First-principles data

Q: What does DFT-PBEsol give for a slab cut parallel to the (100) plane of Ti2Pd2In (~11 Å thick, indexed on the ordered crystal's axes, outermost Pd replaced by Pt) (remark: doubtful: the cells may be in different spin or electronic states, so their differences needn't come from the stated change)?
A: The net magnetization is 0.1 μ_B/atom.

Task: estimate the DFT-r2SCAN result for MnO in #131.
Answer: net magnetization 1.9 μ_B/atom

Task: estimate the PBEsol+SOC result for a NpAs2(100) slab in #129 (slab thickness = 5.9 Å).
Answer: net magnetization 0.8 μ_B/atom

Q: What does optB86b-vdW+SOC give for a BaMnIrAs2(100) slab in #119 (slab thickness = 3.9 Å) (remark: not the ground state)?
A: The net magnetization is 0.8 μ_B/atom.

Q: What does vdW-DF-C09 give for CrCoP in #62?
A: The net magnetization is 0.4 μ_B/atom.

Task: estimate the DFT-r2SCAN result for a slab cut parallel to the (100) plane of FeRh2Ge (~8 Å thick, indexed on the ordered crystal's axes, outermost Fe replaced by Mn).
Answer: net magnetization 1.1 μ_B/atom

Task: estimate the PBEsol+SOC result for a slab cut parallel to the (010) plane of Ir2Pt (approximately 12 Å thick, with Co on the outermost Ir sites).
Answer: net magnetization 0.3 μ_B/atom

Task: estimate the DFT-HSE06 result for a Nb5Mo4Co(110) slab in #123 (slab thickness = 9.0 Å).
Answer: net magnetization 0.2 μ_B/atom

Task: estimate the DFT-r2SCAN result for a free-standing 2D crystal of HfVS2Te2 in #10 (layer number N = 1).
Answer: net magnetization 0.2 μ_B/atom

Task: estimate the DFT-HSE06 result for a Fe2B(100) slab in #140 (slab thickness = 10.0 Å).
Answer: net magnetization 1.7 μ_B/atom

Task: estimate the r2SCAN+D3(BJ) result for the (001) surface of Mo4AlS8 in I-4m2 (4.8 Å film).
Answer: net magnetization 0.1 μ_B/atom

Q: What does DFT-r2SCAN give for Al2V2O7 in #15?
A: The net magnetization is 0.2 μ_B/atom.

Q: What does AM05 give for Fe3Co3NiPt in #12?
A: The net magnetization is 1.7 μ_B/atom.

Q: What does rev-vdW-DF2 give for AuCoF6 in #2?
A: The net magnetization is 0.5 μ_B/atom.

Task: estimate the MS-B86bl result for Rh4Co in #139.
Answer: net magnetization 0.5 μ_B/atom

Task: estimate the DFT-HSE06 result for a Co3Pt4Ni(100) slab in #139 (slab thickness = 5.7 Å).
Answer: net magnetization 1.2 μ_B/atom

Task: estimate the SCAN+rVV10 result for a sheet of MnSeTe in P3m1 (1 layer).
Answer: net magnetization 1.0 μ_B/atom

Q: What does DFT-HSE06 give for Hf4CrN4 in #87?
A: The net magnetization is 0.2 μ_B/atom.

Q: What does DFT-PBEsol give for a CeOBiS2(101) slab in #129 (slab thickness = 7.8 Å)?
A: The net magnetization is 0.1 μ_B/atom.

Task: estimate the DFT-PBEsol result for the (001) surface of Mn2Zn5 in C2/c (10.2 Å film) (remark: not the ground state).
Answer: net magnetization 0.9 μ_B/atom

Task: estimate the DFT-PBEsol result for a Fe4CoPdNi2(100) slab in #107 (slab thickness = 7.2 Å).
Answer: net magnetization 1.8 μ_B/atom

Q: What does DFT (LDA) give for MnAgCuAl in #216?
A: The net magnetization is 0.9 μ_B/atom.

Q: What does DFT-PBEsol give for a MnFeB2(010) slab in #38 (slab thickness = 7.2 Å)?
A: The net magnetization is 0.9 μ_B/atom.

Q: What does DFT (LDA) give for a CrZrCN(11-20) slab in #160 (slab thickness = 6.3 Å) (remark: not the ground state)?
A: The net magnetization is 0.2 μ_B/atom.